Simulation summary

Crystal; Symmetry; Functional; Elastic Debye temperature [K]
Cd4HgS4Se; R3m; GGA-PBEsol; 197.7
Na2In2OSe3; C2; GGA-PBEsol; 155.6
CsIn3Br4; Cmmm; GGA-PBEsol; 116.6
InSn3C3N; Pm; SevenNet-0 (machine-learned potential); 405.3
Na2Ta2SeS3; P3m1; GGA-PBEsol; 351.2
ZrGaAl2; I4/mmm; vdW-DF3-opt1; 503.4
ScGaAl2N4; P4mm; GGA-PBEsol; 914.8
ordered MgSe0.4Te0.6; R3m; GGA-PBEsol; 200.2
TiSi3C4; P-4m2; GFN1-xTB (tight binding); 754.2
GaAl2Sb3; Imm2; PET-OMAD-S (machine-learned potential); 264.7
V2CO; R3m; GGA-PBEsol; 700.1
ordered Sn0.25Ge0.375Si0.375; Amm2; GFN1-xTB (tight binding); 285.9